Simulation summary

ZnSnAs2 [P-4m2] by HSEsol → calculated Eg 0.41 eV [experiment: ZnSnAs2 (chalcopyrite, I-42d): band gap = 0.73 eV (at Γ)]